First-principles data

PBEsol on r2SCAN geometries run on Ta4N5 (I4/m), dissolved W, rich limits set by the pure elements or spontaneous vacancies, ignoring other compounds (remark: not checked against measurements) finished: equilibrium E_a for interstitial diffusion from the ground-state site, Ta-rich = 5.49 eV, equilibrium E_a for interstitial diffusion from the ground-state site, N-rich = 8.33 eV